With DFT (r2SCAN), we obtain for Ba₂PdHg (Amm2, no. 38) a density of 6.93 g/cm³, a cohesive energy of 2.72 eV/atom and a states at Fermi level of 0.725 per eV per atom.